DFT results

Task: estimate the PET-MAD-S 1.6 (machine-learned potential) result for AgCuCoSn [Pmm2, #25] (shear strain of +1.5% between the [010] and [100] directions).
Answer: energy relative to the unstrained cell 0.470 meV/atom and shear stress 0.681 GPa

Task: estimate the PET-OMat-S (machine-learned potential) result for Co4B3 [C2/c, #15] (uniaxial [010] strain of +3%).
Answer: energy relative to the unstrained cell 6.296 meV/atom and uniaxial stress, positive in tension 7.906 GPa

Task: estimate the rigid-ion Morse (force field) result for Sn2GeSiO8 [Pmmm] (+0.8% uniaxial strain along [100]).
Answer: energy relative to the unstrained cell 0.744 meV/atom and uniaxial stress, positive in tension 2.836 GPa

Q: What does PET-OMAD-S+D3(BJ) (machine-learned potential) give for Mo2SSe2Te [P21/m, #11] (+2.4% (001) biaxial strain)?
A: The energy relative to the unstrained cell is 13.33 meV/atom and the mean in-plane stress, positive in tension is 4.489 GPa.